Simulation summary

| compound | system | method | remark | result |
|---|---|---|---|---|
| (101)-oriented α-cristobalite SiO2 with a single-silanol surface concentration of 4.9 × 10¹⁴ cm⁻² | C atom (in CH4Cl2HfN; bonded to 3 H and N) of the adsorbed product of the step O-HfCl3* + MeNH2 → O-HfCl2(NHMe)* + HCl (earlier: HfCl4 binds at O-H and loses Cl as HCl), coverage 0.61 per nm² | r2SCAN ΔSCF on r2SCAN+rVV10 geometries | its lab check passed, but had no case like this; the product may have lower forms | E_B(C 1s) (adsorbate-free surface E_vac = 0, calibrated to one experimental line) 291.10 eV |
| bare (0001)-oriented ruthenium surface | C atom (bonded to H, 2 C and Pt; one of 2 alike) of intact adsorbed Pt(MeCp)Me3, coverage 0.99 per nm² | r2SCAN ΔSCF on r2SCAN+rVV10 geometries | its lab check passed, but had no case like this; partly dissociated, with a bond stretched by over 18%; at best metastable, as a reacted form is lower | carbon 1s electron binding energy below the Fermi level after calibration against a single experimental peak 284.22 eV |
| surface-hydroxylated m-HfO2(-111) (2.3 OH_t and 2.3 OH_br per nm²) | C atom (bonded to 2 N, and to Hf of the surface) of intact adsorbed 1,3-dimethylimidazol-2-ylidene, coverage 0.76 per nm² | r2SCAN ΔSCF on r2SCAN+rVV10 geometries | its lab check passed, but had no case like this | E_B(C 1s) (adsorbate-free surface E_vac = 0, calibrated to one experimental line) 290.96 eV |
| bare α-Al2O3(0001) | C atom (in CH3Cl2Si; bonded to 3 H and Si) of reacted SiMeCl3 (split into CH3Cl2Si (on Al and O) and Cl (on Al)), coverage 0.73 per nm² | r2SCAN ΔSCF on r2SCAN+rVV10 geometries | its lab check passed, but had no case like this; other products may be lower | E_B(C 1s) (adsorbate-free surface E_vac = 0, calibrated to one experimental line) 289.01 eV |